Calculated properties

WC predicts that CsLi<sub>2</sub>F<sub>3</sub> in Immm has a formation energy of -3.06 eV per atom.
WC gives BaZn<sub>2</sub>AgSi in I4mm (keeping the BaMg<sub>2</sub>AgSi lattice) a DOS within ~0.2 eV of E<sub>F</sub> of 0.410 states/eV per atom.
DFT-PBEsol predicts that SrZrO<sub>2</sub>Te in P4mm has a K<sub>0</sub> of 88 GPa.
DFT-PBEsol gives zinc-blende AlAs in F-43m (+1.5% shear strain between [001] and [110]) a strain energy E<sub>s</sub> of 0.826 meV/atom and a stress in shear of 0.772 GPa.